First-principles data

RbPtPb (C2/m, No. 12) by DFT (r2SCAN) → volume 32 Å³ per atom